According to r2SCAN with HSE06 band edges, the HfNi$_2$Si$_2$/diamond(001) interface (remark: this method failed its lab check) has an n-type barrier height of 4.33 eV and a p-type barrier height of 0.97 eV.